{"compound": "Al3Ga2Sb5", "space_group": "No. 160", "system": "at 4 GPa", "method": "DFT (r2SCAN)", "remark": "doubtful", "mean electronic dielectric constant ε_∞": 11.36, "direction-averaged n(0)": 3.370}
{"compound": "LiScSTe", "space_group": "P3m1", "method": "DFT (PBEsol)", "remark": "doubtful", "mean electronic dielectric constant ε_∞": 8.311, "direction-averaged n(0)": 2.883}
{"compound": "high-temperature hexagonal Al2BaO4", "method": "DFT-LDA", "mean electronic dielectric constant ε_∞": 3.055, "direction-averaged n(0)": 1.748, "double refraction (n_e − n_o)": 0.012, "measured": "Al2BaO4 (P63): refractive index = 1.683 (at 589 nm)"}
{"compound": "Cl6CsLi4Rb", "space_group": "No. 12", "method": "DFT (r2SCAN)", "mean electronic dielectric constant ε_∞": 2.568, "direction-averaged n(0)": 1.603}